Computed values

Task: estimate the r2SCAN+rVV10 result for a surface Hf atom (bonded to 7 O, and to F of the adsorbate; 2.4 Å below the adsorbate-free surface's top heavy atom) beside reacted XeF2 (split into Xe (with no bond to the surface) and 2 × F (on Hf)) on hydroxylated m-HfO$_{2}$($\bar{1}$11) surface with terminal OH, bridging OH and H$_{2}$O coverages of 2.3, 2.3 and 2.3 nm⁻² (adsorbate coverage of 0.76 per nm²) (remark: other products may be lower).
Answer: min. Hf-O bond distance 1.99 Å, longest Hf-O bond distance 2.60 Å and Hf(surface)-F(adsorbate) bond distance 2.31 Å

Task: estimate the DD-r2SCAN result for substitutional Ca on the Ga site neighboring interstitial H in beta-Ga$_{2}$O$_{3}$ (Ga sublattice position coordinated by 6 O atoms, mean separation 2.00 Å, total spin magnetization 1 μB (charge state +1), 0 μB (charge state 0)).
Answer: generalized coordinate change ΔQ, charge states +1/0 2.93 amu^½ Å and max. atomic displacement, +1/0 0.24 Å

Task: estimate the HSE06 on r2SCAN geometries result for an In atom (bonded to 5 O at 2.07 to 2.28 Å) in amorphous In-Ga oxide (In:Ga = 1:1) (defect-free, quenched sample 7) (remark: such values missed their lab check, which had only other elements; a learned potential made the glass).
Answer: ¹¹⁵In quadrupolar coupling constant C_Q 165 MHz

Task: estimate the RPBE on r2SCAN geometries result for substitutional Ga on the C site in CW$_{2}$ (space group P$\bar{3}$1m) (lowest-energy inequivalent site) (remark: not checked against measurements).
Answer: defect formation energy of dissolved Ga, carbon chemical potential from diamond, Ga from its bulk 4.80 eV

Task: estimate the HSE result for Pca2₁ HfO$_{2}$ with 6.25% Y on cation sites and compensating vacancies on 1.56% of O sites, dopants filling adjacent cation planes perpendicular to the b axis in turn (no applied stress, Hf$_{30}$Y$_{2}$O$_{63}$ model cell, single-domain crystal, axis convention: 1 the longest axis, 3 parallel to P on the fluorite-referenced branch) (remark: not checked against measurements).
Answer: elastic stiffness C$_{44}$ 92 GPa, elastic stiffness C$_{55}$ 78 GPa and elastic stiffness C$_{66}$ 121 GPa

Q: What does HSE give for an N vacancy with added 2 F near the interface of Al2O3 on GaN(0001) (1.5 Å into the GaN from interface 1, the Ga face, (0001), of GaN against Al2O3) (remark: one site in one model; the defect moves or rebonds away from this site; includes a wider rearrangement of the stack; a lower state of another sort isn't counted; not checked against measurements)?
A: The binding energy relative to 2 atomic F (positive if bound), E$_{F}$ = 0 at the GaN VBM is 5.28 eV.

Task: estimate the r2SCAN+rVV10 result for the band of the bend of SH bonded to Ge (2 modes per cell) at the reacting site before the step S-H* + MoO2Cl2 → S-MoO2Cl* + HCl on (SH + H)/Ge(100)-(2×1) with one pair on every dimer and all pairs oriented alike along the row (1.3 nm² per periodic cell).
Answer: intensity-weighted band centre (harmonic) 731 cm^-1 and harmonic vibrational frequency upon H-to-D isotopic substitution 532 cm^-1

Q: What does HSE06 on r2SCAN geometries give for a Ga atom (bonded to 4 O; 3.90 Å from the defect) (the lower in coupling of 2 such) at an O vacancy (charge 0; the missing O was bonded to 1 In and 2 Ga; nearest metals Ga at 1.7 Å, Ga at 1.8 Å, In at 2.6 Å, In at 3.2 Å and Zn at 3.5 Å) in amorphous phase of In-Ga-Zn-O with 2:3:1 cation stoichiometry (remark: such values missed their lab check; a learned potential made the glass)?
A: The gallium-71 quadrupolar coupling C_Q is -9.1 MHz.